Crystal; Symmetry; Case; Method; Result
CaPdSi2Ge; #107; -; DFT-PBEsol; D(E) averaged from about 0.2 eV below to about 0.2 eV above EF 0.299 states/eV per atom
CoPd4Ga5; #123; lattice fixed to that of CoPd4Al5; DFT-r2SCAN; "D(E) averaged from about 0.2 eV below to about 0.2 eV above EF 0.350 states/eV per atom; near-EF spin polarization -2.19 %; highest spin moment of any atom 0.983 μB"
HfTaGe; #129; -; DFT-PBEsol; D(E) averaged from about 0.2 eV below to about 0.2 eV above EF 0.355 states/eV per atom
Co3PtNi2; #156; -; HISS; "D(E) averaged from about 0.2 eV below to about 0.2 eV above EF 0.261 states/eV per atom; near-EF spin polarization -19.05 %; highest spin moment of any atom 2.098 μB"